Relaxed structures from a DFT study of Sn on As's site in Al8SbAs7 (F-43m)

They can include metastable forms and reference structures, such as a clean host or a free molecule. Learned potentials proposed many of the starting structures, and made any amorphous part.

A periodic cell (Al32As27Sb4Sn, net moment 1 μB), relaxed in DD-RSH-CAM:
64
Lattice="0 11.485 0 -11.485 0 0 0 0 11.485" pbc="T T T"
As -11.47 5.736 0
Sb -5.732 5.693 0.044
As -8.6 8.595 0.007
Al -4.214 1.344 1.3
Al -7.417 4.297 1.443
Al -1.423 4.306 1.428
Al -10.057 7.177 1.431
Al -7.165 10.045 1.424
Al -10.027 1.461 1.492
Al -4.236 7.233 1.507
Al -1.479 9.951 1.481
As -8.667 11.422 2.849
As -2.828 11.46 2.849
Sn -5.627 2.833 2.9
As -0.009 2.866 2.87
As -8.655 5.772 2.922
As -2.806 5.784 2.87
As -11.463 8.611 2.871
As -5.743 8.613 2.868
Al -4.246 10.005 4.229
Al -1.434 1.428 4.308
Al -7.415 1.478 4.254
Al -10.027 4.243 4.276
Al -7.16 7.187 4.327
Al -1.475 7.273 4.255
Al -10.068 10.034 4.317
Al -4.215 4.439 4.386
Sb -5.756 0.043 5.691
As -8.608 8.621 5.74
As -2.88 8.63 5.748
As -0.001 11.482 5.739
As -8.666 2.885 5.796
As -2.831 2.887 5.758
As -5.734 5.787 5.784
Sb -0.011 5.764 5.763
Al -10.067 1.419 7.186
Al -4.247 1.506 7.213
Al -7.165 4.311 7.174
Al -9.972 7.238 7.248
Al -4.307 7.196 7.195
Al -7.215 10 7.221
Al -1.43 10.052 7.168
Al -1.48 4.254 7.269
As -11.463 2.864 8.61
As -5.743 2.868 8.607
As -8.6 5.727 8.624
As -2.875 5.755 8.626
As -5.741 8.607 8.614
As -0.002 8.61 8.611
As -8.608 11.482 8.601
As -2.879 11.473 8.588
Al -1.476 1.48 9.947
Al -7.158 1.409 10.035
Al -4.237 4.227 9.99
Al -10.057 4.304 10.044
Al -7.218 7.216 10.004
Al -9.971 9.972 9.982
Al -4.306 10.026 10.023
Al -1.421 7.165 10.055
As -2.808 2.864 11.438
As -5.733 11.435 11.434
As -8.653 2.814 11.451
As -2.874 8.596 11.464
Sb -0.01 11.457 11.457

A periodic cell (Al32As27Sb4Sn, charge -1), relaxed in DD-RSH-CAM:
64
Lattice="0 11.485 0 -11.485 0 0 0 0 11.485" pbc="T T T"
As -8.611 8.613 0
Al -4.252 1.368 1.376
Al -7.32 4.292 1.447
Al -1.435 4.307 1.432
Al -10.066 7.188 1.431
Al -7.168 10.055 1.426
Al -9.983 1.491 1.488
Al -4.249 7.221 1.498
Al -1.48 9.965 1.493
As -11.482 2.872 2.867
Sn -5.718 2.878 2.861
As -8.648 5.79 2.867
As -2.835 5.765 2.879
As -11.47 8.615 2.869
As -5.742 8.615 2.868
As -8.641 11.445 2.867
As -2.829 11.458 2.861
Al -9.983 4.251 4.249
Al -1.48 7.256 4.242
Al -4.243 9.999 4.244
Al -1.428 1.431 4.308
Al -7.306 1.454 4.285
Al -7.168 7.173 4.309
Al -10.059 10.042 4.303
Al -4.253 4.363 4.37
As -11.477 -0.001 5.739
Sb -0.002 5.747 5.744
As -8.609 8.617 5.733
As -2.868 8.617 5.749
As -8.641 2.872 5.78
As -2.83 2.879 5.766
As -5.73 5.779 5.772
Sb -5.751 11.471 5.753
Al -10.059 1.436 7.181
Al -4.244 1.495 7.225
Al -7.167 4.313 7.168
Al -9.983 7.238 7.233
Al -4.31 7.188 7.19
Al -7.226 9.982 7.242
Al -1.428 10.055 7.169
Al -1.48 4.246 7.258
As -8.609 0.007 8.606
As -11.471 2.869 8.609
As -5.742 2.871 8.61
As -8.611 5.738 8.611
As -2.872 5.747 8.619
As -5.733 8.615 8.609
As -0.004 8.613 8.612
As -2.867 11.475 8.606
Al -1.48 1.497 9.968
Al -4.25 4.242 10.003
Al -10.067 4.308 10.036
Al -7.228 7.247 9.976
Al -9.983 9.991 9.986
Al -4.31 10.034 10.035
Al -7.168 1.429 10.052
Al -1.433 7.168 10.055
As -8.647 2.872 11.433
As -5.73 11.45 11.446
As -2.835 2.86 11.458
As -11.484 5.742 11.483
Sb -5.757 5.758 11.468
As -2.872 8.605 11.475
Sb -0.002 11.48 11.478

A periodic cell (Al32As27Sb4Sn, charge +3), relaxed in DD-RSH-CAM:
64
Lattice="0 11.485 0 -11.485 0 0 0 0 11.485" pbc="T T T"
As -8.583 8.589 0.031
Sb -5.721 5.609 0.136
Al -4.053 1.307 1.216
Al -1.38 4.318 1.427
Al -7.584 4.358 1.386
Al -10.07 7.191 1.429
Al -7.158 10.046 1.45
Al -10.053 1.443 1.507
Al -4.249 7.246 1.525
Al -1.481 9.93 1.46
As -2.777 5.801 2.847
As -8.69 11.407 2.843
Sn -5.587 2.803 2.936
As -0.016 2.867 2.878
As -11.471 8.624 2.884
As -5.75 8.615 2.876
As -2.823 11.472 2.874
As -8.695 5.78 2.981
Al -7.516 1.522 4.237
Al -4.262 10.011 4.222
Al -1.395 1.42 4.322
Al -10.055 4.241 4.306
Al -7.154 7.202 4.33
Al -1.471 7.309 4.281
Al -10.076 10.028 4.344
Al -4.054 4.526 4.454
Sb -5.748 0.116 5.63
As -8.599 8.624 5.746
As -8.696 2.905 5.83
As -2.824 2.864 5.76
As -5.752 5.751 5.757
Sb -0.033 5.79 5.799
As -2.909 8.65 5.755
As -0.001 11.473 5.756
Al -10.078 1.401 7.204
Al -4.262 1.52 7.226
Al -7.159 4.297 7.189
Al -4.299 7.201 7.201
Al -7.212 10.036 7.196
Al -1.432 10.055 7.176
Al -1.484 4.287 7.302
Al -9.931 7.257 7.278
As -11.471 2.862 8.605
As -5.75 2.871 8.617
As -8.586 5.716 8.641
As -2.901 5.766 8.644
As -5.774 8.611 8.62
As -0.018 8.61 8.62
As -8.599 11.484 8.606
As -2.906 11.473 8.584
Al -1.466 1.466 9.924
Al -7.154 1.415 10.028
Al -4.248 4.223 9.985
Al -10.073 4.32 10.04
Al -7.21 7.19 10.042
Al -9.928 9.953 9.976
Al -4.298 10.031 10.034
Al -1.423 7.168 10.064
As -8.697 2.765 11.447
As -2.769 2.902 11.42
Sb -0.028 11.428 11.439
As -11.464 5.75 11.483
As -2.9 8.586 11.466
As -5.75 11.476 11.479

A periodic cell (Al32As27Sb4Sn, charge +1, net moment 2 μB), relaxed in DD-RSH-CAM with forces of up to 0.12 eV/Å left:
64
Lattice="0 11.485 0 -11.485 0 0 0 0 11.485" pbc="T T T"
Sb -5.729 5.714 0.025
As -8.597 8.608 0.008
Al -4.112 1.345 1.283
Al -7.439 4.345 1.393
Al -1.393 4.315 1.423
Al -10.06 7.189 1.421
Al -7.17 10.046 1.438
Al -10.021 1.468 1.5
Al -4.247 7.249 1.503
Al -1.482 9.954 1.476
As -2.797 5.792 2.84
Sn -5.712 2.833 2.902
As -0.004 2.869 2.87
As -8.663 5.779 2.921
As -11.47 8.614 2.869
As -5.748 8.617 2.869
As -8.674 11.418 2.853
As -2.827 11.465 2.878
Al -4.258 9.997 4.236
Al -7.442 1.443 4.301
Al -1.403 1.424 4.313
Al -10.021 4.24 4.271
Al -7.163 7.191 4.315
Al -1.478 7.282 4.258
Al -10.071 10.025 4.324
Al -4.112 4.455 4.399
Sb -5.758 0.028 5.711
As -5.743 5.747 5.745
As -8.603 8.616 5.739
As -2.883 8.633 5.749
As -11.479 11.475 5.748
As -8.677 2.888 5.809
As -2.827 2.858 5.759
Sb -0.008 5.766 5.76
Al -10.072 1.414 7.199
Al -4.259 1.501 7.228
Al -7.17 4.301 7.179
Al -4.299 7.187 7.183
Al -7.226 9.994 7.23
Al -1.429 10.051 7.173
Al -1.482 4.264 7.269
Al -9.968 7.246 7.251
As -8.603 0 8.608
As -11.47 2.869 8.61
As -5.748 2.87 8.608
As -8.597 5.731 8.617
As -2.878 5.758 8.622
As -5.741 8.61 8.614
As -0.004 8.613 8.611
As -2.883 11.474 8.591
Al -1.476 1.48 9.942
Al -7.163 1.423 10.033
Al -4.247 4.236 9.975
Al -10.061 4.319 10.035
Al -7.228 7.229 9.996
Al -1.425 7.175 10.049
Al -9.968 9.973 9.978
Al -4.299 10.041 10.037
As -8.664 2.817 11.443
As -2.794 2.899 11.428
As -11.47 5.751 11.474
As -2.878 8.601 11.466
As -5.742 11.479 11.477
Sb -0.006 11.462 11.459
